Calculated properties

Ni(CH2CHCH2)2 + SiCl(CH3)3 → Ni(CH2CHCH2)Cl + Si(CH2CHCH2)(CH3)3 (gas-phase ligand exchange) by ωB97X-D3(BJ) → Ni–C interatomic distance for the bond that reacts in the first reactant 1.97 Å, MBO of the reacting Ni–C bond in reactant 1 1.75, Hirshfeld charge q_Ni in reactant 1 0.10 e, Si–Cl interatomic distance for the bond undergoing reaction in the second reactant 2.08 Å, Mayer bond order of the reacting Si-Cl bond in the second reactant 1.09, Hirshfeld charge of the silicon atom in the second reactant 0.39 e